Computed values

## Mg2SeI2 (R-3m), sheet, 2 layers
rev-vdW-DF2 results
ionization energy: 6.28 eV